## Hf₂S₂SeTe (#156)
PBE+D3(BJ) results
density of states within about 0.2 eV of the Fermi level: 0.341 states/eV per atom